Computed values

We ran r2SCAN meta-GGA on Al5Cu4Co in C2/m, monoclinic and found that its density of states within about 0.2 eV of the Fermi level is 0.317 states/eV per atom, its shear modulus (Hill average) is 77.62 GPa, its Young's modulus (Hill average) is 195.4 GPa, its Poisson's ratio (Hill average) is 0.259, its longitudinal speed of sound in a polycrystal is 6.547 km/s and its transverse speed of sound in a polycrystal is 3.734 km/s.

We ran HSE06 hybrid DFT on Ir2NiSe4 in C2/m, monoclinic (uniaxial strain ε = -2.4% along [001]) and found that its density of states within about 0.2 eV of the Fermi level is 0.470 states/eV per atom.

When InSc2B2N5 in R3m, rhombohedral (under 1.5 GPa pressure) is calculated with SCAN, the density of states within about 0.2 eV of the Fermi level is 0.375 states/eV per atom.

When Al2Pd5Y in I4/mmm, tetragonal is calculated with r2SCAN meta-GGA, the density of states within about 0.2 eV of the Fermi level is 0.261 states/eV per atom.

We ran DFT (PBEsol) on Al4AgCoRu3 in Fmm2, orthorhombic (ε_biax = +1.2% in the (001) plane) (remark: doubtful: the average over energy may be far from the value at the Fermi level itself, and can even change the other way) and found that its density of states within about 0.2 eV of the Fermi level is 0.778 states/eV per atom.

We ran HSEsol+SOC on ordered LaTiHf0.5Zr0.5Pt2 in C222, orthorhombic (in the La2Sc2HfZrPt4 lattice) and found that its density of states within about 0.2 eV of the Fermi level is 0.644 states/eV per atom.

When RhIrCr6 in Pm-3, cubic is calculated with AM05, the density of states within about 0.2 eV of the Fermi level is 1.556 states/eV per atom.

We ran HSE06 hybrid DFT on AlFe2S2 in I4/mmm, tetragonal and found that its density of states within about 0.2 eV of the Fermi level is 0.179 states/eV per atom.

When CuPdAsO in P4/nmm, tetragonal (biaxially strained by +1.5% in the (001) plane, cell otherwise fixed) is calculated with DFT-LDA, the density of states within about 0.2 eV of the Fermi level is 0.529 states/eV per atom.

When Zn2Co4HfGe in P4/mmm, tetragonal is calculated with r2SCAN meta-GGA, the density of states within about 0.2 eV of the Fermi level is 0.375 states/eV per atom, the shear modulus (Hill average) is 85.76 GPa, the Young's modulus (Hill average) is 224.1 GPa, the elastic constant C11 is 317.4 GPa, the elastic constant C12 is 95.47 GPa and the elastic constant C13 is 168.1 GPa.

When ordered YTa0.5Nb0.5Si in P-4m2, tetragonal is calculated with DFT (PBEsol), the density of states within about 0.2 eV of the Fermi level is 1.034 states/eV per atom.

When sulphur (S) in Pm-3m, cubic (under 1.5 GPa pressure) is calculated with r2SCAN meta-GGA, the density of states within about 0.2 eV of the Fermi level is 0.433 states/eV per atom, the shear modulus (Hill average) is 17.35 GPa, the Young's modulus (Hill average) is 49.12 GPa, the elastic constant C11 is 134.6 GPa, the elastic constant C12 is 78.71 GPa and the elastic constant C44 is 12.48 GPa. Experimentally, S (Fddd) at ambient pressure has a Young's modulus of 19.5 GPa. Experimentally, S (amorphous, glassy) at ambient pressure has a shear modulus of 2.1 GPa (273 K).

We ran BLYP on ordered MgHf0.5Zr0.5CoGa in P-4m2, tetragonal (in the Mg2HfZrRh2Ga2 lattice) and found that its density of states within about 0.2 eV of the Fermi level is 0.732 states/eV per atom, its spin polarisation near the Fermi level is -23.93 % and its largest spin moment on one atom is 0.929 μB.

When Mo2V3Al2 in C2/m, monoclinic (in the Hf2V3Mo2 lattice) is calculated with vdW-DF2, the density of states within about 0.2 eV of the Fermi level is 0.840 states/eV per atom.

We ran DFT (PBEsol) on NiTa2TiSi4 in Pmm2, orthorhombic (under 3 GPa pressure) and found that its density of states within about 0.2 eV of the Fermi level is 0.659 states/eV per atom.

When IrPtNi3Al5 in P4mm (-1.2% biaxial strain in the (001) plane) is calculated with TASK, the density of states within about 0.2 eV of the Fermi level is 0.302 states/eV per atom.

We ran DFT (PBEsol) on fcc elemental iron in Fm-3m, cubic and found that its density of states within about 0.2 eV of the Fermi level is 1.640 states/eV per atom, its mean Fermi velocity is 3.729 10⁵ m/s, its spin polarisation near the Fermi level is -8.89 % and its largest spin moment on one atom is 0.446 μB. Experiment gives it an ordered moment of 0.7 μB (fcc, for Fe, metastable fcc phase).

When CuCo3 in P6_3/mmc, hexagonal is calculated with SCAN+rVV10 (remark: doubtful: the average over energy may be far from the value at the Fermi level itself, and can even change the other way), the density of states within about 0.2 eV of the Fermi level is 0.635 states/eV per atom.

When D019 V3Sn in P63/mmc (-0.5% biaxial strain in the (0001) plane) is calculated with r2SCAN meta-GGA, the density of states within about 0.2 eV of the Fermi level is 1.179 states/eV per atom, the energy relative to the unstrained cell is 0.775 meV/atom and the mean in-plane stress, positive in tension is -1.396 GPa.

We ran r2SCAN+SOC on Al4Ni5W in P4/mmm, tetragonal (biaxially strained by +3% in the (001) plane, cell otherwise fixed) and found that its density of states within about 0.2 eV of the Fermi level is 0.615 states/eV per atom.

We ran HSE06 hybrid DFT on Sc2La4O in I4/mmm, tetragonal and found that its density of states within about 0.2 eV of the Fermi level is 1.277 states/eV per atom.

When AlPd3Mn2 in P4mm, tetragonal is calculated with mBEEF, the density of states within about 0.2 eV of the Fermi level is 0.484 states/eV per atom, the spin polarisation near the Fermi level is -42.54 % and the largest spin moment on one atom is 4.103 μB.

When Mo in Im-3m (+2.4% uniaxial strain along [001]) is calculated with HSE06 hybrid DFT, the density of states within about 0.2 eV of the Fermi level is 0.430 states/eV per atom and the mean Fermi velocity is 9.932 10⁵ m/s.

When Al6CoLa in P4/mmm, tetragonal is calculated with BEEF-vdW, the density of states within about 0.2 eV of the Fermi level is 0.429 states/eV per atom.